Calculations on AlV₂Te₄ (Fd3̄m) with r2SCAN+rVV10 yield a volume per atom of 27.0 Å³/atom. With r2SCAN meta-GGA, we obtain for Ba4MgCd (P4/mmm) a volume per atom of 48.9 Å³/atom. Calculations on SmAu₂Al₂ (P4/nmm) with r2SCAN meta-GGA yield a volume per atom of 19.8 Å³/atom. With r2SCAN meta-GGA, we obtain for CaZnIn₃ (I4mm) a volume per atom of 24.7 Å³/atom. Calculations on LaThN₂I (P2₁/m) with r2SCAN+rVV10 yield a volume per atom of 25.6 Å³/atom. Calculations on Rb₃Li₂PdF₉ (P3̄m1) with r2SCAN meta-GGA yield a volume per atom of 15.0 Å³/atom. Calculations on Sc₂Zn₃Ge (Pmm2) with r2SCAN meta-GGA yield a volume per atom of 17.1 Å³/atom. Calculations on Sc4CNSe2 (P2/m) with r2SCAN meta-GGA yield a volume per atom of 15.8 Å³/atom.